Li on Mg's site in forsterite (Mg2SiO4) (Pnma) (site 4a at 0 0 0) was studied in HSE06 (remark: further charges may be stable), where its acceptor ionization energy (0/−) equals 0.87 eV and its (0/−) acceptor level below the conduction band equals 5.83 eV. Interstitial Al (Al_i) in GaAl2As3 (Cc) was studied in r2SCAN with HSE06 band edges (remark: further charges may be stable), where its no. of unpaired electrons for defect charge +3 equals 0.00, its no. of unpaired electrons for defect charge +2 equals 1 and its no. of unpaired electrons for defect charge +1 equals 0.00. The (010) surface of CsN3O4 (Pca21) (terminated by O over O and O, from the bulk band edges) was studied in r2SCAN, where its conduction band minimum below the vacuum level equals 3.71 eV. A Mg-for-Al substitution (Mg_Al) in Sr2AlNbO6 (Fm-3m) (in the growth that favours it most) was studied in r2SCAN with HSE06 band edges (remark: further charges may be stable), where its formation energy for E_F in the middle of the band gap equals -0.15 eV. The (001) surface of Y6P2TeSe3 (C2/m) (terminated by half a plane of Te over Y) was studied in r2SCAN, where its surface energy γ equals 0.89 J m-2. The (0001) surface of Ba4Ir2O9 (P-3m1) (terminated by BaO3 over Ir and, on the other side, terminated by Ba over BaO3) was studied in r2SCAN, where its mean specific surface energy equals 0.79 J m-2 and its average of the principal surface stresses (mean of both faces, tension positive) equals 0.9 N/m. A Li-for-Na substitution (Li_Na) in NaPO3 (P-1) (site 2i at 0.42 0.74 0.7, in the growth that favours it most) was studied in r2SCAN with HSE06 band edges, where its formation energy for E_F in the middle of the band gap equals 0.20 eV. The (001) surface of Sr2CoAuN (P4/mmm) (ending in half a plane of CoAu over Sr2N) was studied in r2SCAN, where its surface energy γ equals 1.11 J m-2. Within r2SCAN, the Lu–N complex (Lu_Hf–N_O) in monoclinic HfO2 (P21/c) (remark: the host may rearrange around Lu_Hf–N_O(+2); the host may rearrange around N_O(+3)) is found to have an E_b (positive means attraction) for (Lu_Hf-N_O)^{2+} formed from Lu_Hf^{-} + N_O^{3+} of 1.00 eV. Within HSE06, the Cl–W complex (Cl_S–W_Mo) in 2H-MoS2 is found to have a (+/0) donor level above the valence band of 0.91 eV and a donor ionization energy (+/0) of 0.53 eV. The (111) surface of Sc2CrF8 (C2/m) (ending in F over F and F) was studied in r2SCAN+U, where its on-site magnetic moment μ of the outermost Cr atoms equals 3.04 μ_B. Within HSE06, the (210) surface of cubic CaTiO3 (terminated by half a plane of CaO over TiO2, from the bulk band edges) is found to have an ionization energy of 6.84 eV. Within r2SCAN+rVV10, the (10-119) surface of Sb16Se3 (R-3m) (terminated by Sb16Se3 over Sb16Se3) is found to have a surface energy γ of 0.48 J m-2. Within HSE06, the (110) surface of Cd2ZnSe2S (Cmc21) (terminated by ZnS over CdSe, from the bulk band edges) is found to have a conduction band minimum below the vacuum level of 4.34 eV. Within r2SCAN, the (10-11) surface of BaBi2O6 (P-31m) (ending in O over O and Bi, from the bulk band edges) is found to have an ionization energy of 7.50 eV. A Be-for-B substitution (Be_B) in cristobalite-type BAsO4 (I-4) was studied in DD-RSH-CAM, where its acceptor ionization energy (0/−) equals 2.96 eV and its (0/−) acceptor level below the conduction band equals 6.58 eV.